First-principles data

[HSE06] dangling bond on an N atom bonded to two Si, near the Si2N2O–Si(001) interface, 0.9 Å into the amorphous Si2N2O from interface 1, total charge +1, reaction: N-H → bare N + H in a nearby bond (remark: one path at one site in one model; an end point may not be fully relaxed; not checked against measurements): transition-state energy relative to the neutral passivated site and a hole at the silicon valence-band edge = 2.55 eV